Calculations on an Al1 Mn1 Si1(010) slab (Pnma) (film 9.1 angstroms in thickness) with DFT-PBEsol yield a work function of 4.39 eV.
With HSE12s, we obtain for an Ag2 Ba2 Ca3(110) slab (C2/m) (film 8.4 angstroms in thickness) a work function of 2.55 eV.
With DFT-PBEsol, we obtain for the (100) surface of NbAs2 (C2/m) (4.1 Å film) a work function of 5.02 eV.
With DFT (r2SCAN), we obtain for a Co1 P1 Rh1(100) slab (P4/nmm) (film 14.0 angstroms in thickness) a work function of 4.96 eV.
With DFT (r2SCAN), we obtain for an Ag2 Cu5(112̄0) slab (R3̄m) (film 4.0 angstroms in thickness) a work function of 4.30 eV.
With DFT-PBEsol, we obtain for a Cu1 Ga6 Pd5(010) slab (Cmmm) (film 13.0 angstroms in thickness) a work function of 4.79 eV.
With MS0, we obtain for a Cu1 Mg1 Sb1(101̄0) slab (P6₃mc) (film 15.0 angstroms in thickness) a work function of 4.38 eV.
Calculations on the (110) surface of Ti5CN4 (I4/mmm) (4.2 Å film) with hybrid DFT (HSE06) yield a work function of 2.60 eV.
Calculations on a Co2 Ni1 Y3(110) slab (P4/mmm) (film 7.0 angstroms in thickness) with DFT (r2SCAN) yield a work function of 3.62 eV.
With DFT (r2SCAN), we obtain for a Ru6 V5 Zn1(010) slab (Cmmm) (film 12.6 angstroms in thickness) a work function of 4.89 eV.
With MS-PBEl, we obtain for the (110) surface of HfPdAgAl (F-43m) (6.8 Å film) a work function of 4.13 eV.
With DFT (r2SCAN), we obtain for a Np2 Se5(001) slab (P4₂/nmc) (film 5.2 angstroms in thickness) (remark: doubtful) a work function of 4.73 eV.
Calculations on an Ag8 Au1(110) slab (I4/mmm) (film 18.2 angstroms in thickness) with r2SCAN+SOC yield a work function of 4.24 eV.
Calculations on a Ba1 Ni1 Si1(100) slab (P4/nmm) (film 10.0 angstroms in thickness) with DFT-PBEsol yield a work function of 2.75 eV.
Calculations on a slab model of the (100) surface of Ir1 Si1 Zr1 (thickness t ≈ 13 Å) with DFT-PBEsol yield a work function of 4.83 eV.
With DFT (r2SCAN), we obtain for a Co1 Ni1 Zn2(110) slab (Fm3̄m) (film 6.0 angstroms in thickness) (remark: doubtful) a work function of 4.69 eV.
Calculations on a Co1 Rh2 Se6(110) slab (C2/m) (film 7.2 angstroms in thickness) with DFT (r2SCAN) yield a work function of 5.44 eV.
With DFT (r2SCAN), we obtain for the (11-20) surface of Ba2PtSi (R3m) (4.3 Å film) a work function of 2.43 eV.
Calculations on a slab model of the (001) surface of La3 P2 Pt3 (thickness ≈ 8 Å, indices referred to the ordered cell, Pd substituted for the outermost Pt) with hybrid DFT (HSE06) yield a work function of 3.45 eV.
Calculations on an Au1 Ti2(001) slab (I4/mmm) (film 11.1 angstroms in thickness) with hybrid DFT (HSE06) yield a work function of 4.27 eV.
Calculations on a Ni6 Sn1 Te2(100) slab (I4mm) (film 5.6 angstroms in thickness) with hybrid DFT (HSE06) yield a work function of 4.61 eV.
Calculations on a Ca1 In7 Pd2(100) slab (I4/mmm) (film 4.6 angstroms in thickness) with DFT-PBEsol yield a work function of 3.94 eV.
Calculations on a Sc2 Se1(100) slab (Pnma) (film 10.8 angstroms in thickness) with vdW-DF3-opt1 yield a work function of 3.69 eV.
With DFT-PBEsol, we obtain for an As1 Hf1(001) slab (Cmcm) (film 10.9 angstroms in thickness) a work function of 3.21 eV.
Calculations on a Ba1 Bi2 In3(110) slab (C2/m) (film 15.9 angstroms in thickness) with HISS yield a work function of 3.52 eV.
Calculations on the (101) surface of VIr2 (I41/amd) (3.7 Å film) with DFT (r2SCAN) yield a work function of 4.74 eV.
With BEEF-vdW, we obtain for an Ag5 Se4(101) slab (I4/m) (film 11.8 angstroms in thickness) (remark: doubtful: the cells may differ in a second way, such as a distortion that only some of them made, so their differences needn't come from the stated change) a work function of 5.50 eV.
With WC, we obtain for the (0001) surface of W3Mo2 (R-3m) (4.5 Å film) (remark: doubtful) a work function of 3.53 eV.
With DFT-PBEsol, we obtain for an Al5 Fe4 Ir1(110) slab (P4/mmm) (film 8.2 angstroms in thickness) a work function of 4.73 eV.
With r2SCAN+SOC, we obtain for the (100) surface of BaPt4Si4 (I4/m) (8.4 Å film) a work function of 4.19 eV.
Calculations on a slab model of the (100) surface of Co1 Ni1 Pt2 (approximately 9 Å in thickness, {110}-oriented with respect to the parent tetragonal axes) with hybrid DFT (HSE06) yield a work function of 4.80 eV.
Calculations on the (100) surface of PtNi2Cu5 (I4/mmm) (3.6 Å film) with hybrid DFT (HSE06) (remark: doubtful) yield a work function of 4.57 eV.